formula & symmetry & functional & mean Bader basin volume (Ag) [Å³] & mean Bader basin volume (Ru) [Å³] & mean Bader basin volume (Br) [Å³] & mean Bader basin volume (Cl) [Å³] \\
\hline
RuAg₃Br₆Cl₂ & C2/m & r²SCAN+rVV10 & 18.9 & 14.0 & 30.6 & 27.4 \\